Formula  System  Method  Remark  Result
amorphous form of InGaZnO₄  O atom (bonded to 2 Ga and 1 Zn; 3.94 Å from the defect) at an O vacancy holding one H (charge +1; as H on metal; the missing O was bonded to 2 In and 1 Ga; nearest metals Ga at 1.8 Å, In at 2.2 Å, In at 3.0 Å, Ga at 3.7 Å and Ga at 3.7 Å)  r2SCAN  such values missed their lab check; a learned potential made the glass  quadrupole coupling C_Q of ¹⁷O 5.49 MHz; field-gradient asymmetry η 0.75
the aqueous cleavage of the Ta-O bond of TaO(OH)2-OTaO(OH)2 (a cluster model of Ta2O5) by NH2OH (by its O)  3 further explicit waters, etchant at 1 mol/L, a path on which the metal first binds the new group  PBE0-D3(BJ)/SMD//B3LYP-D4  this method missed its lab check; includes the metal's uptake of water; the metal may hold too few waters; forms with a further bridge, which can be much lower, were left out  Gibbs energy of the reactant complex relative to the separated reactants (25 °C) -50.8 kJ/mol; Gibbs energy of the first transition state relative to the separated reactants (Ta-O forms and H transfer, 25 °C) -31.4 kJ/mol; Gibbs energy of the first intermediate relative to the separated reactants (with the bond whole and a new group other than water on the metal, 25 °C) -67.1 kJ/mol; Gibbs energy of the second transition state relative to the separated reactants (H transfer, 25 °C) -48.3 kJ/mol; Gibbs energy of the second intermediate relative to the separated reactants (with the bond whole and a new group other than water on the metal, 25 °C) -46.8 kJ/mol; Gibbs energy of the third transition state relative to the separated reactants (Ta-O breaks, 25 °C) -21.5 kJ/mol
neutral V atom interacting with a neutral Te atom in vacuum  ΔE = E_pair − ΣE_atom, lowest electronic state identified  scalar-relativistic r2SCAN  not checked against measurements  interaction energy (0.3 Å apart) 7714.9 eV; interaction energy (0.35 Å apart) 5208.2 eV; interaction energy (0.4 Å apart) 3657.4 eV; interaction energy (0.45 Å apart) 2656.1 eV; interaction energy (0.5 Å apart) 1962.0 eV; interaction energy (0.6 Å apart) 1074.1 eV
polar orthorhombic HfO₂ (space group 29) with cation-site Sr at 3.12% and compensating O vacancies on 1.56% of the O sublattice  one Hf₃₁SrO₆₃ quasi-random supercell as a single-domain (001) film, equibiaxial strain of -1%, Voigt axes set with 1 on the long axis and 3 on the polarization vector counted from the fluorite structure  r2SCAN+rVV10  not checked against measurements  elastic constant C11 427 GPa; elastic constant C22 394 GPa; elastic constant C33 402 GPa; elastic constant C23 135 GPa; elastic constant C13 131 GPa; elastic constant C12 174 GPa